{"formula": "Cs2In2As2S", "case": "(110) thin film, slab thickness of about 12 Å, indexed in the ordered cell, Cs atoms nearest the surface replaced with Rb", "xc": "DFT (LDA)", "E_vac − E_VBM [eV]": 3.47}
{"formula": "LiAlP2S6", "case": "isolated sheet", "xc": "optB88-vdW", "E_vac − E_VBM [eV]": 6.44}